Computed values

1. amorphous Ga-Zn-O with Ga:Zn = 2:1, Ga atom (bonded to 4 O; 3.48 Å from the defect) at interstitial H (charge -1; as a hydroxyl; nearest metals Ga at 2.4 Å, Ga at 2.4 Å, Ga at 2.7 Å, Zn at 2.8 Å and Ga at 3.1 Å): LAK on r²SCAN geometries (remark: such values missed their lab check; a learned potential made the glass; metals trap two of the electrons; includes a lasting rearrangement of the glass) ⁷¹Ga quadrupolar coupling constant C_Q 12.0 MHz